Computed values

[r²SCAN+rVV10] Cs2AgPS4 (I-4): formation energy from the elements = -0.89 eV/atom
[r2SCAN] VScAs2Te2 (Imm2, No. 44): formation energy from the elements = -0.66 eV/atom
[r²SCAN+rVV10] RuI2F4 (C2/m, No. 12): formation energy from the elements = -1.35 eV/atom
[HSE06] orthorhombic lanthanum scandate: formation energy from the elements = -3.68 eV/atom
[r2SCAN] Cu2Eu (Imma, No. 74): formation energy from the elements = -0.11 eV/atom
[r2SCAN] Cr12LaB6 (C2/m, No. 12): formation energy from the elements = -0.03 eV/atom
[r²SCANh] CuGaGe2N4 (I-4): formation energy from the elements = -0.21 eV/atom
[r²SCAN+D4] P2S19 (R3, No. 146): formation energy from the elements = 0.04 eV/atom